First-principles data

PBEsol run on SnZrHfGeO8 (space group I-4) finished: volume = 11 Å³/atom